Calculated properties

We ran r2SCAN on ZrRuZn2 [P4/mmm] and found that its ρλ perpendicular to the c-axis is 7.996 10⁻¹⁶ Ω m² and its ρλ along the c-axis is 13.66 10⁻¹⁶ Ω m².

When BaSrH₃Br [C2/m] is calculated with PET-OMat-S (machine-learned potential), the Voigt–Reuss–Hill shear modulus is 18.08 GPa, the aggregate Young's modulus Y (VRH) is 45.50 GPa, the highest zone-center phonon frequency of the computed cell is 990.5 cm-1, the excess enthalpy over a mechanical mixture of P-3m1 Ba₂H₃Br and P-3m1 Sr₂H₃Br is 7.376 meV atom⁻¹, the polycrystalline Poisson's ratio ν (Hill average) is 0.258 and the polycrystalline longitudinal sound velocity is 3.640 km s⁻¹.

When K₂AuI [Fm-3m] is calculated with r2SCAN (remark: without LO-TO splitting), the highest-frequency Γ mode without LO–TO splitting is 106 cm-1.

When TaRh₂Al [Fm-3m] is calculated with HSE06, the DOS near E_F (about ±0.2 eV) is 0.774 states/eV per atom and the mean carrier speed at the Fermi energy is 3.113 10⁵ m/s.

When SrCuO₂ [Cmcm] is calculated with r2SCAN, the volume per atom is 14.2 Å³ per atom.

We ran PBEsol on ordered Ga₀.₈Al₀.₂P [Imm2] and found that its minimum optical phonon frequency ω_min at the Γ point (imaginary modes negative) is 80.48 cm-1, its mean electronic dielectric constant ε_∞ is 10.12, its average κ_L at 300 K is 47.34 W/m-K, its Tr(κ_L)/3 at 300 K with zero isotopic mass variance is 48.84 W/m-K and its long-wavelength index of refraction (isotropic average) is 3.181.

When V₂MnFeRu₄ [I4/mmm] is calculated with r2SCAN, the minimum optical phonon frequency ω_min at the Γ point (imaginary modes negative) is 103.2 cm-1.

We ran LAK on ZrW₅N₆ [P-3m1] and found that its computed band gap is 0.00 eV.

When Al₃InPAsSb₂ [Cm] is calculated with PBEsol, the conduction-band effective mass is 0.12 mₑ.

We ran r2SCAN on Ti₂MoCr [Fm-3m] (remark: not the ground state) and found that its volume per atom is 15.7 Å³ per atom.

When Mo₄InC₂As [P-6m2] is calculated with PBEsol, the volume per atom is 13.8 Å³ per atom.

We ran SevenNet-0 (machine-learned potential) on Zr2CoGe [P21/m] and found that its volume per atom is 18.1 Å³ per atom.

When CrNbWN3 [P3m1] is calculated with PET-OMat-S (machine-learned potential) (remark: not the ground state), the volume per atom is 10.1 Å³ per atom.

We ran PBEsol+D3(BJ)-ATM on K₃H₂Br [P-3m1] and found that its compression modulus is 16 GPa.

We ran r2SCAN+SOC on CoB [P-6m2] and found that its DOS near E_F (about ±0.2 eV) is 0.392 states/eV per atom.

We ran PBEsol on Ba₂RuTaO₆ [Fm-3m] and found that its E_form is -2.57 eV atom⁻¹.

We ran PBEsol on TlScF6 [R-3] (at 5 GPa) and found that its volume per atom is 13.1 Å³ per atom.

When Cd₂Mg₂STe₃ [Pmm2] is calculated with PBEsol, the conduction-band effective mass is 0.13 mₑ.

When Li2RbPS4 [I-42m] is calculated with SOGGA, the minimum optical phonon frequency ω_min at the Γ point (imaginary modes negative) is 63.69 cm-1, the mean electronic dielectric constant ε_∞ is 4.268, the long-wavelength index of refraction (isotropic average) is 2.066 and the n_e − n_o is 0.011.

When RbAgCaH₄ [I4mm] is calculated with evGW0@r2SCAN, the computed band gap is 3.35 eV.

We ran PBEsol on KMgCuSe₂ [P2/c] and found that its volume per atom is 25.5 Å³ per atom.

We ran SCAN+rVV10 on BiSbIn₂O₆ [Pmn2₁] and found that its computed band gap is 2.38 eV.

When perovskite GdScO₃ (-3% uniaxial deformation along [001], cell otherwise fixed) is calculated with MACE-MPA-0 (machine-learned potential), the E_strain is 10.09 meV atom⁻¹ and the σ (uniaxial, tension positive) is -8.518 GPa.

We ran PBEsol on Y₂PdAg [P4/mmm] and found that its E_form is -0.60 eV atom⁻¹.

When Ba2Ag2SeTeF2 [P4mm] (+3% biaxial strain in the (100) plane) is calculated with HSE06, the lattice constant c is 9.962 angstrom, the ρ is 6.120 g cm⁻³, the mean NN distance is 2.744 angstrom, the shortest center-to-vertex distance in the Ba coordination polyhedron is 2.635 angstrom, the distance from Ba to its farthest first-shell neighbor is 2.752 angstrom and the strain perpendicular to the (100) plane is -1.897 %.

When Cs₂NaInCl₄ [P2/m] is calculated with rSCAN, the harmonic average of the effective mass of holes over crystal directions is 1.310 mₑ.

When CsRb₂I₃ [P-3m1] is calculated with LDA, the conduction-band effective mass is 0.29 mₑ.

When Rh₃Pt₃Au₂Zn₄ [I4/mmm] (-2.4% uniaxial deformation along [001], cell otherwise fixed) is calculated with HSE06, the computed band gap is 0.00 eV.

When LaNiO₄ [P-1] (+2% uniaxial deformation along [001], cell otherwise fixed) is calculated with PBEsol, the mean NN distance is 1.780 angstrom, the shortest center-to-vertex distance in the La coordination polyhedron is 2.423 angstrom and the distance from La to its farthest first-shell neighbor is 2.588 angstrom.

We ran MACE-MPA-0+D3(BJ) (machine-learned potential) on RbCdIrBr₄Cl₂ [C2] and found that its shear sound speed (polycrystalline) is 1.143 km s⁻¹ and its θ_D from the mean sound velocity is 119.3 K.

When Hf₃InN [Pm-3m] (cell parameters taken from Ti₃InN) is calculated with vdW-DF-cx, the computed band gap is 0.00 eV.

When HfSSe [P3m1] (-1.6% (0001) biaxial strain) is calculated with rVV10, the volume per atom is 23.6 Å³ per atom.